Simulation summary

- (110) cubic TiMnFePt surface [F-43m, no. 216], 4.2 Å film: optPBE-vdW (remark: doubtful) near-Fermi-level density of states (DOS, window half-width ≈ 0.2 eV) 1.103 states/eV per atom, spin polarisation in the vicinity of the Fermi level 17.60 %, largest local spin magnetic moment μ_spin 3.249 Bohr magnetons
- (001) orthorhombic TiNb2Ge6 surface [C222, no. 21], 20.3 Å film: HSE06 near-Fermi-level density of states (DOS, window half-width ≈ 0.2 eV) 0.461 states/eV per atom
- monoclinic Sr2Pt2Sn [C2/c, no. 15]: r2SCAN+SOC near-Fermi-level density of states (DOS, window half-width ≈ 0.2 eV) 0.472 states/eV per atom
- tetragonal V4Pt5Au [P4/mmm, no. 123]: LDA near-Fermi-level density of states (DOS, window half-width ≈ 0.2 eV) 0.720 states/eV per atom
- Ti6C2N [P42/mnm], (100) surface, 9.9 Å film: r2SCAN near-Fermi-level density of states (DOS, window half-width ≈ 0.2 eV) 0.613 states/eV per atom
- (001) monoclinic FeCo2 surface [C2/m, no. 12], 7.9 Å film: r2SCAN near-Fermi-level density of states (DOS, window half-width ≈ 0.2 eV) 0.727 states/eV per atom, spin polarisation in the vicinity of the Fermi level -65.18 %, largest local spin magnetic moment μ_spin 2.882 Bohr magnetons
- Sc3PdAl3Si2 [P-62m], (10-10) surface, 5.7 Å film: r2SCAN near-Fermi-level density of states (DOS, window half-width ≈ 0.2 eV) 0.361 states/eV per atom
- (110) tetragonal VW3Cr4 surface [P4/mmm, no. 123], 6.3 Å film: HSEsol near-Fermi-level density of states (DOS, window half-width ≈ 0.2 eV) 0.729 states/eV per atom
- (100) orthorhombic ZrRuAl surface [Cmcm, no. 63], 8.2 Å film: r2SCAN near-Fermi-level density of states (DOS, window half-width ≈ 0.2 eV) 0.568 states/eV per atom
- Hf2CoNi6, (001)-oriented film, about 12 Å thick (on the ordered crystal's own axes), with Pt for the outermost Ni: WC near-Fermi-level density of states (DOS, window half-width ≈ 0.2 eV) 0.991 states/eV per atom, spin polarisation in the vicinity of the Fermi level -22.07 %, largest local spin magnetic moment μ_spin 0.849 Bohr magnetons
- Sr3PdSn3Bi2 [P-62m], (10-10) surface, 14.1 Å film: BEEF-vdW near-Fermi-level density of states (DOS, window half-width ≈ 0.2 eV) 0.329 states/eV per atom
- (100) tetragonal Sr2Pd2Ag surface [P4/mbm, no. 127], 18.5 Å film: WC near-Fermi-level density of states (DOS, window half-width ≈ 0.2 eV) 0.434 states/eV per atom
- SrCaRhGa, (11-20) film, about 11 Å thick (on the ordered crystal's own axes): BEEF-vdW near-Fermi-level density of states (DOS, window half-width ≈ 0.2 eV) 0.670 states/eV per atom
- Ni3In [I4/mmm], (100) surface, 3.8 Å film: r2SCAN near-Fermi-level density of states (DOS, window half-width ≈ 0.2 eV) 0.932 states/eV per atom, spin polarisation in the vicinity of the Fermi level -52.11 %, largest local spin magnetic moment μ_spin 0.771 Bohr magnetons
- (110) cubic Fr2NbBr6 surface [Fm-3m, no. 225], 7.6 Å film: r2SCAN near-Fermi-level density of states (DOS, window half-width ≈ 0.2 eV) 1.483 states/eV per atom
- (010) monoclinic WTi2VC4 surface [C2/m, no. 12], 4.5 Å film: HSE06 near-Fermi-level density of states (DOS, window half-width ≈ 0.2 eV) 0.269 states/eV per atom
- (110) tetragonal Nb5W3 surface [P4/mmm, no. 123], 9.1 Å film: PBEsol near-Fermi-level density of states (DOS, window half-width ≈ 0.2 eV) 0.968 states/eV per atom
- trigonal BaSbAs [P3m1, no. 156]: r2SCAN+SOC near-Fermi-level density of states (DOS, window half-width ≈ 0.2 eV) 0.179 states/eV per atom, ⟨vF⟩ 5.738 10⁵ m/s
- (100) orthorhombic ZrNb2C2 surface [Immm, no. 71], 9.7 Å film: BEEF-vdW near-Fermi-level density of states (DOS, window half-width ≈ 0.2 eV) 0.458 states/eV per atom
- (10-10) hexagonal Y6RuSb2 surface [P-62m, no. 189], 14.1 Å film: WC near-Fermi-level density of states (DOS, window half-width ≈ 0.2 eV) 0.985 states/eV per atom
- cubic MgPtCuIn [F-43m, no. 216]: HSE06 near-Fermi-level density of states (DOS, window half-width ≈ 0.2 eV) 0.246 states/eV per atom, ⟨vF⟩ 13.49 10⁵ m/s
- (101) tetragonal TaW4Mo5 surface [P4/mmm, no. 123], 12.4 Å film: PBEsol (remark: doubtful) near-Fermi-level density of states (DOS, window half-width ≈ 0.2 eV) 0.704 states/eV per atom
- (100) tetragonal Ti8In surface [I4/mmm, no. 139], 8.9 Å film: r2SCAN near-Fermi-level density of states (DOS, window half-width ≈ 0.2 eV) 1.470 states/eV per atom
- Sc2CuGa2 [P4/mbm]: HSE12s near-Fermi-level density of states (DOS, window half-width ≈ 0.2 eV) 0.494 states/eV per atom
- tetragonal ZrTi3Ge2 [I4mm, no. 107]: r2SCAN near-Fermi-level density of states (DOS, window half-width ≈ 0.2 eV) 0.950 states/eV per atom
- MgSc3Pd2 [P4/mmm], (110) surface, 11.9 Å film: LDA near-Fermi-level density of states (DOS, window half-width ≈ 0.2 eV) 0.980 states/eV per atom
- TaPd2Au6 [C2/m], (100) surface, 11.7 Å film: PBEsol (remark: doubtful) near-Fermi-level density of states (DOS, window half-width ≈ 0.2 eV) 0.483 states/eV per atom
- (10-10) hexagonal V2W surface [P6_3/mmc, no. 194], 12.7 Å film: HSE06 near-Fermi-level density of states (DOS, window half-width ≈ 0.2 eV) 0.599 states/eV per atom
- (101) tetragonal TiNb2Ru3 surface [P4/mmm, no. 123], 11.6 Å film: PBEsol near-Fermi-level density of states (DOS, window half-width ≈ 0.2 eV) 0.665 states/eV per atom
- tetragonal Ta5W4Pt [P4/mmm, no. 123]: PBEsol near-Fermi-level density of states (DOS, window half-width ≈ 0.2 eV) 0.699 states/eV per atom, VRH shear modulus G 81.15 GPa, VRH Young's modulus 220.8 GPa, C11 378.7 GPa, C12 222.0 GPa, C13 190.3 GPa
- Rh8Co [I4/mmm], (001) surface, 7.5 Å film: PBEsol (remark: not the ground state) near-Fermi-level density of states (DOS, window half-width ≈ 0.2 eV) 1.808 states/eV per atom, spin polarisation in the vicinity of the Fermi level -0.91 %, largest local spin magnetic moment μ_spin 1.822 Bohr magnetons
- Ta4W2Mo3 [P-3m1], (10-10) surface, 11.7 Å film: PBEsol near-Fermi-level density of states (DOS, window half-width ≈ 0.2 eV) 0.799 states/eV per atom